| formula | symmetry | system | functional | remark | result |
|---|---|---|---|---|---|
| ordered HfTa₀.₅Nb₀.₅C₂ | #166 | neutral V_{Ta} center, 32-atom supercell, elemental reference states | DFT-PBEsol | - | formation energy E_f 7.21 eV |
| LuSeO₃F(010) | #11 | 6.9 Å slab | r2SCAN+D4 | - | ionisation energy 6.95 eV |
| titanium nitride (Ti₆N) | #162 | neutral V_{N} center, 28-atom supercell, N-rich conditions | PET-OMAD-S (machine-learned potential) | - | formation energy E_f 4.39 eV |
| Heusler GaCo₂Fe | - | Cd_{Co} center, 1 out of 16 | DFT-PBEsol | - | electronic density of states near the Fermi level (within about 0.4 eV) 0.559 states/eV per atom; spin polarization around the Fermi energy -23.62 %; total spin magnetic moment of the cell 38.96 μB; largest on-site spin moment 2.775 μB |
| HgGeS | #156 | - | PET-OMat-S (machine-learned potential) | - | compression modulus 10 GPa |
| PtNi₃Al₄ intermetallic | #139 | (100) slab, 4.1 Å slab | DFT-PBEsol | - | E_vac − E_F 4.85 eV |
| CdAlSbSe | R3m | (11-20) surface, 19.5 Å film | hybrid DFT (HSE06) | - | ionisation energy 5.49 eV |
| calcium indium nitride (Ca₉In₄N) | #2 | neutral V_{Ca} center (11-fold site), 28-atom supercell, elemental reference states | hybrid DFT (HSE06) | doubtful: it includes the strain energy of another functional's geometry | formation energy E_f 1.65 eV |